short-circuited W(110)/Hf0.5Zr0.5O2(001)/W(110) capacitor with a polar Pca2_1 film, 8 cation planes thick, ordered alloy, bcc W strained to fit the film, abrupt single-domain model, polarization counted from cubic fluorite, with 1/2 O removed for each outermost cation at its top interface, polarized away from the top interface | RPBE on r2SCAN+rVV10 geometries (remark: the same calculation in HSE06 missed its lab check) | φ_Bn at the interface where P points from the electrode into the film 1.44 eV | electron Schottky barrier height with polarization pointing toward the interface 1.71 eV | hole Schottky barrier height with polarization pointing away from the interface 2.73 eV | Schottky barrier for holes Φ_Bp (P toward the contact) 2.45 eV
tetragonal PbTiO3(001) film (space group P4mm) between two short-circuited SrO-terminated SrMoO3(001) electrodes, 17 cation layers, TiO2-terminated, cubic perovskite SrMoO3 strained to match the film, abrupt interfaces, single domain | TASK on r2SCAN+rVV10 geometries (remark: the same calculation in HSE06 missed its lab check; sensitive to the k-mesh; carriers spilled into the film in r2SCAN+rVV10, so barriers and fields reflect a pinned band edge, not the interface) | φ_Bn at the interface where P points from the electrode into the film 0.72 eV | electron Schottky barrier height with polarization pointing toward the interface -0.59 eV | hole Schottky barrier height with polarization pointing away from the interface 1.75 eV | Schottky barrier for holes Φ_Bp (P toward the contact) 3.05 eV
tetragonal (P4mm) KNbO3(001) sandwiched between short-circuited Pd(001) electrodes, 17 cation planes thick, ending in KO, fcc Pd strained to fit the film, abrupt single-domain model | PBEsol with a finer k-mesh on r2SCAN+rVV10 geometries (remark: the same calculation in HSE06 missed its lab check) | φ_Bn at the interface where P points from the electrode into the film 1.25 eV | electron Schottky barrier height with polarization pointing toward the interface 0.54 eV | hole Schottky barrier height with polarization pointing away from the interface 0.29 eV | Schottky barrier for holes Φ_Bp (P toward the contact) 1.00 eV
tetragonal (P4mm) KNbO3(001) sandwiched between short-circuited Rh(001) electrodes, 17 cation planes thick, ending in NbO2, fcc Rh strained to fit the film, abrupt single-domain model | TASK on r2SCAN+rVV10 geometries (remark: the same calculation in HSE06 missed its lab check; sensitive to the k-mesh; carriers spilled into the film in r2SCAN+rVV10, so barriers and fields reflect a pinned band edge, not the interface) | φ_Bn at the interface where P points from the electrode into the film 0.26 eV | electron Schottky barrier height with polarization pointing toward the interface -0.53 eV | hole Schottky barrier height with polarization pointing away from the interface 2.18 eV | Schottky barrier for holes Φ_Bp (P toward the contact) 2.97 eV
a shorted capacitor of polar (Pca21) Hf0.5Zr0.5O2 (001) between Mo(110) electrodes, 8 cation planes thick, ordered alloy, bcc Mo strained to fit the film, abrupt single-domain model, polarization counted from cubic fluorite, with Al in place of all the outermost cations and 1/2 O removed for each outermost cation at its top interface, polarized toward the top interface | PBEsol with a finer k-mesh on r2SCAN+rVV10 geometries (remark: the same calculation in HSE06 missed its lab check) | φ_Bn at the interface where P points from the electrode into the film 1.33 eV | electron Schottky barrier height with polarization pointing toward the interface 0.80 eV | hole Schottky barrier height with polarization pointing away from the interface 2.69 eV | Schottky barrier for holes Φ_Bp (P toward the contact) 3.22 eV
capacitor at V = 0 (film: wurtzite Al0.67Sc0.33N (0001), both electrodes: TaN (111) with N termination), thickness = 8 cation planes, lower-concentration cation in ordered zigzag chains, misfit strain applied to the rock-salt TaN electrodes, abrupt interfaces and a single domain assumed | PBEsol on r2SCAN+rVV10 geometries (remark: the same calculation in HSE06 missed its lab check; the electrode is strained by up to 5.4%; an electrode reconstructed) | φ_Bn at the interface where P points from the electrode into the film 1.13 eV | electron Schottky barrier height with polarization pointing toward the interface 1.07 eV | hole Schottky barrier height with polarization pointing away from the interface 1.72 eV | Schottky barrier for holes Φ_Bp (P toward the contact) 1.78 eV
tetragonal PbTiO3(001) film (space group P4mm) between two short-circuited SrO-terminated SrRuO3(001) electrodes, 17 cation planes thick, ending in TiO2, cubic perovskite SrRuO3 strained to fit the film, abrupt single-domain model, with Zr in place of all the outermost cations at its top interface, polarized away from the top interface | PBEsol with a finer k-mesh on r2SCAN+rVV10 geometries (remark: the same calculation in HSE06 missed its lab check; sensitive to spin; carriers spilled into the film in r2SCAN+rVV10, so barriers and fields reflect a pinned band edge, not the interface) | φ_Bn at the interface where P points from the electrode into the film 0.75 eV | electron Schottky barrier height with polarization pointing toward the interface -0.24 eV | hole Schottky barrier height with polarization pointing away from the interface 0.89 eV | Schottky barrier for holes Φ_Bp (P toward the contact) 1.87 eV
tetragonal BaTiO3(001) film (space group P4mm) between two short-circuited SrO-terminated SrRuO3(001) electrodes, 17 cation layers, TiO2-terminated, cubic perovskite SrRuO3 strained to match the film, abrupt interfaces, single domain | LDA on r2SCAN+rVV10 geometries (remark: the same calculation in HSE06 missed its lab check; a band edge may be pinned at the Fermi level) | φ_Bn at the interface where P points from the electrode into the film 0.78 eV | electron Schottky barrier height with polarization pointing toward the interface 0.14 eV | hole Schottky barrier height with polarization pointing away from the interface 0.98 eV | Schottky barrier for holes Φ_Bp (P toward the contact) 1.62 eV